## Cu substitution for Si at the Σ11 (113)[1-10] symmetric tilt GB in fluorite NiSi2, replacing silicon 1.3 Å from the grain-boundary plane, one solute atom for every 0.72 nm²
r2SCAN results
remark: not checked against measurements
energy of the segregated solute minus that of the solute on a substitutional site in bulk NiSi2: 0.77 eV